Computed values

Formula; Symmetry; Case; Theory; Remark; Total energy with respect to the P3m1 configuration with 30% unlike-atom pairs [meV per atom]
Sn5S7Se3; P3m1, No. 156; P3m1 ordering, 20% unlike pairs; DFT (LDA); doubtful: it includes the strain energy of another functional's geometry; 0.143